Calculated properties

PBEsol gives a substitutional P impurity at the Te site in rhombohedral ordered GeTe0.25Se0.75 [R3m] (substituted fraction x = 1/4) a cell parameter a of 7.847 Å, a c-axis lattice parameter of 10.06 Å, an average distance from the dopant site to its 6 nearest neighbors of 2.635 Å and a volumetric strain based on volume per atom of -3.647 %.